Computed values

## reaction Al(C2H5)(EtCp)* → Al(C2H5)* + (EtCp)* on Al-terminated Ni2Al3(10-11)
harmonic transition-state theory on RPBE//rev-vdW-DF2 results
remark: an adsorbate's ring lies on the surface, and has nearly left its metal; the saddle has no imaginary mode on a rigid slab; the barrier may be too low, as DFT didn't follow the whole path
log₁₀ of the forward rate constant kf (s⁻¹) at 200 °C: 12.6
log₁₀ of the forward rate constant kf (s⁻¹) at 300 °C: 12.6
log₁₀ of the forward rate constant kf (s⁻¹) at 400 °C: 12.6

## the reactant complex of the gas-phase oxidative addition Rh(Me-amd)(CO) + CH4 → RhH(Me-amd)(CH3)(CO), singlet; Me-amd: N,N'-dimethylacetamidinate
PBE0-D3(BJ)//ωB97X-D3(BJ) results
remark: not checked against measurements
H(298 K) − ΣH(free reactants, 298 K): -56.5 kJ/mol

## cubic indium arsenide [#216], interstitial copper at a coherent (111) twin boundary, ortho-twin, in the +1 charge state
r2SCAN meta-GGA results
QTAIM charge of Cu at the energetically most favorable site in the fault: 0.18 e
nearest-neighbour distance of Cu at the lowest-energy site in the fault: 2.477 Å
Bader charge on Cu in the bulk-like region far from the fault: 0.20 e
Cu nearest-neighbour distance far from the fault plane: 2.484 Å

## a-InZnO (In:Zn = 1:2), In atom (bonded to 5 O; 3.56 Å from the defect) at an O vacancy holding two H (charge 0; as two H on metals; the missing O was bonded to 2 In and 2 Zn; nearest metals In at 2.1 Å, Zn at 2.2 Å, Zn at 2.4 Å, In at 2.8 Å and Zn at 3.0 Å)
HSE06 on r²SCAN geometries results
remark: such values missed their lab check, which had only other elements; a learned potential made the glass; includes a lasting rearrangement of the glass; the sign means little, as η is near 1
C_Q(¹¹⁵In): -243 MHz

## In-site P near the Al₂O₃/InP(001) interface with indium-terminated InP, InP side of interface 1 (upper cation-terminated (001) face, against Al₂O₃), 0.9 Å deep, coordinated by 2 O + 2 P
HISS results
remark: one site in one model; one charge is only metastable; includes a wider rearrangement of the stack; not converged with the cell's size; the same calculation in HSE06 missed its lab check
ε(0/-1) − E_VBM, InP: 1.99 eV
ε(-1/-2) − E_VBM, InP: 2.04 eV

## aqueous cleavage of the Ge-Ge bond of Ge(OGeH3)2(GeH3)-GeH3 (a cluster model of germanium under its native oxide) by water, associative pathway in pure water, 3 extra explicit H2O
ωB97M-V/SMD//B3LYP-D4 results
remark: this method missed its lab check; ωB97M-V's barriers for Ge and SiGe are far above those from measured etch rates
ΔG‡ component at 25 °C from the electronic energy in vacuum: 102.8 kJ/mol
implicit solvation term in ΔG‡ (25 °C): -21.0 kJ/mol
ZPE correction to the activation free energy at 25 °C: 3.8 kJ/mol
ΔH‡_thermal (25 °C, excl. ZPE): -4.4 kJ/mol
−TΔS‡ at 25 °C: 57.2 kJ/mol

## a-InGaO (In:Ga = 1:2), O atom (bonded to 4 In; 3.53 Å from the defect) at interstitial H (charge -1; as a hydroxyl; nearest metals Ga at 2.4 Å, Ga at 2.5 Å, Ga at 2.6 Å, Ga at 2.6 Å and In at 2.8 Å)
LAK on r²SCAN geometries results
remark: such values missed their lab check; a learned potential made the glass; metals trap two of the electrons, and in HSE06 such forms are almost never as stable as charge +1; includes a lasting rearrangement of the glass
¹⁷O quadrupolar coupling constant C_Q: 3.11 MHz

## reaction Mo(C6H6)2(g) + Si2H6(g) → MoSi2(s) + C6H6(g) + 3 C2H2(g) + 3 H2(g)
r²SCAN+rVV10//rev-vdW-DF2 results
remark: this method missed its lab check, putting depositions too far uphill
ZPE-uncorrected reaction energy (electronic energies only): 4.04 eV
Gibbs free energy change at 200 °C for gaseous reactants and products each at 1 bar: 0.31 eV
Gibbs free energy change at 300 °C for gaseous reactants and products each at 1 bar: -0.39 eV
Gibbs free energy change at 400 °C for gaseous reactants and products each at 1 bar: -1.10 eV

## H₂O₂ adsorbate on the clean (110) face of rutile-structured SnO₂, coverage 0.78 per nm², reacted: split into O2H (on Sn) and H (on O), 1 O-H bond opened
rev-vdW-DF2//r²SCAN+rVV10 results
remark: depends on the slab's thickness; other products may be lower
energy of reactive adsorption from the gas phase, negative for exothermic adsorption: -1.88 eV

## hexagonal lanthanum oxide [#164], Y–Y defect pair (YLa–YLa), charge +1, spin 1/2, about Cs symmetry, nucleus: La with 7 O at 2.31 to 3.07 Å, 3.07 Å from the atom with the most spin, mean of 2 alike
DD-PBE0 on HSE06 geometries results
remark: the isotropic part lacks core polarization
isotropic part of the ¹³⁹La hyperfine tensor: -5.18 MHz
¹³⁹La dipolar hyperfine term A_dip (A∥ = A_iso + 2A_dip): 3.64 MHz

## HCOOH* → CHOH* + O* on Ru(0001) at an hfac precoverage of 1.3 nm⁻², 1.59 nm² cell, hfac: hexafluoroacetylacetonate
RPBE//rev-vdW-DF2 results
remark: not checked against measurements; an adsorbed state may be short-lived
ΔE_rxn (species adsorbed separately): -0.20 eV

## wurtzite aluminum nitride [#186], Si–vacancy defect pair (SiAl–VN), charge -3, spin 1/2, about Cs symmetry, nucleus: N with 3 Al at 1.80 to 1.82 Å, 2.66 Å from the atom with the most spin, mean of 2 alike
r²SCAN on HSE06 geometries results
remark: the sign means little, as η is near 1
e²Qq/h (¹⁴N): 0.23 MHz

## cubic silicon [#227], Tl substituting for Si at the 90° Shockley partial, Burgers vector 1/6⟨112⟩, line along ⟨110⟩, glide plane (111), core structure: glide set, with the single-period reconstruction, one defect per 15.4 Å of line
HSE06 on r²SCAN geometries results
remark: the same calculation in r2SCAN missed its lab check
Eb to the dislocation (q = -1, Eb > 0 attractive): 0.76 eV
Eb to the dislocation (q = +1, Eb > 0 attractive): 1.08 eV
Eb to the dislocation (q = 0, Eb > 0 attractive): 0.80 eV

## the first transition state in the aqueous cleavage of the Zr-O bond of Zr(OH)3-OZr(OH)3 (a cluster model of ZrO2) by H3PO4, 2 further explicit waters, etchant at 1 mol/L, a path on which the metal first binds the new group; at this point: Zr-O forms
B3LYP-D4/C-PCM results
r(Zr–O_leaving): 1.951 Å
magnitude of the unstable-mode frequency: 90 cm⁻¹
interatomic distance r(Zr-O) for the developing bond: 3.276 Å
entering group–reaction centre–leaving group angle: 79 °

## O vacancy near the nitrided SiO₂/4H-SiC interface (polar faces), 0.6 Å into the amorphous SiO2 from interface 2, the C face, (000-1), of 4H-SiC against nitrided SiO2, total charge 0, reaction: Si-C + H2O → Si-OH + H-C
HISS results
remark: one path at one site in one model; an end point may not be fully relaxed; may include a change elsewhere in the stack; not checked against measurements
energy of the transition state with respect to the neutral site plus free H₂O: 1.22 eV
EFS − E(site⁰) − E(H₂O, gas): -0.98 eV

## reactant-side complex (gas-phase protolysis, Rh(NH₂)₃F₃ + NH₃ → Rh(NH₂)₄F₂ + HF), spin multiplicity 2
ωB97M-V//ωB97X-D3(BJ) results
remark: not checked against measurements; spin-contaminated
H(298 K) − ΣH(free reactants, 298 K): -52.8 kJ/mol

## Cu-on-Co substitutional defect at the Σ9 (221)/[11̄0] symmetric tilt GB in CoSi₂ (fluorite structure), solute on the most highly compressed Co site, 1.27 nm² of boundary per solute atom
r2SCAN meta-GGA results
remark: not checked against measurements
segregation energy relative to a substitutional site in bulk CoSi₂ (negative = favorable segregation): 0.22 eV

## aqueous [Y(C3H2O4)(OH)(H2O)4], pentagonal bipyramidal, singlet, ligand bound by 2 carboxyl O; ligand, in any protonation state: malonate
B3LYP-D4/C-PCM with no outer waters results
length of the O–H bond to the most positive H atom: 0.970 Å
vibrational zero-point energy: 420.8 kJ/mol
coordination number of the Y center: 7

## otherwise hydrogen-terminated Ge(001) 2x1 surface, reaction SiH3CH3(g) → SiH2CH3* + H* (dissociative adsorption; SiH2CH3 goes to the Ge atom and H to the Sn atom) at the two atoms of one dimer (bare Ge and bare Sn), in-plane supercell area 2.56 nm²
r²SCAN+rVV10 results
remark: this method missed its lab check on barriers
activation barrier from the adsorbed state: 0.97 eV
TS energy vs. separated reactants: 0.46 eV
backward reaction barrier: 1.87 eV
Ea,overall (largest energy increase from any state to a later one): 0.97 eV

## a-TiSi₂O₆, one H2O molecule, at one cell's bottleneck, in a ring of 1 Ti, 5 Si and 6 O atoms, centred 1.7 Å from the nearest atom of the undisturbed glass, closest contact H to O 1.68 Å
rev-vdW-DF2 on r²SCAN+rVV10 geometries results
remark: not checked against measurements; a learned potential made the glass
ETS − E_gas for permeation (TS: highest point of the easiest path through the glass, gas: free-gas reference state): 0.37 eV
diffusion activation energy ED (maximum along the most favourable pathway through the glass, measured from the most stable site): 1.19 eV

## the aqueous cleavage of the Si-H bond of SiH(GeH3)2-H (a cluster model of SiGe) by acid hydrolysis with H3O⁺, 3 further explicit waters, etchant at 1 mol/L, direct path with no adduct
ωB97M-V/C-PCM//B3LYP-D4 results
remark: this method missed its lab check; the change with temperature is unreliable; probably too high, as the hydronium must stay beside the bond
log10(k_Eyring/s⁻¹) per bond at 80 °C with 1 mol/L etchant: -11.0
log10(k_Eyring/s⁻¹) per bond at 160 °C with 1 mol/L etchant: -8.3

## β-Si₃N₄(101̄0) covered with NH₂ (4.5 nm⁻²) and NH (4.5 nm⁻²), band of the antisymmetric N-H stretch of weakly hydrogen-bonded NH2 bonded to Si (one mode per cell) at the reacting site after the step N-H* + HfCl4 → N-HfCl3* + HCl, 1.3 nm² per periodic cell
rev-vdW-DF2 results
remark: such values missed their lab check in r2SCAN+rVV10; the product may have lower forms
harmonic frequency ω: 3398 cm⁻¹

## orthorhombic antipolar HfO₂ (space group No. 61, Pbca) containing beryllium on 3.12% of its cation sites and charge-balancing oxygen vacancies on 1.56% of its O sites, lattice-matched to the polar phase's (001) plane under +2% biaxial strain, own minimum-energy orientation, cation disorder from a single Hf₃₁BeO₆₃ SQS
r²SCAN+rVV10 results
remark: not checked against measurements
energy relative to the polar orthorhombic Pca2_1 film: -7.2 meV per formula unit

## cubic diamond (carbon), substitutional Ir (IrC), q = +1
PBEsol (partly with r²SCAN force constants) + T-matrix results
remark: not checked against measurements; from a small supercell, whose images affect the defect strongly
lowest-lying phonon scattering resonance frequency, phase-shift derived, sharp or broad: 4.8 THz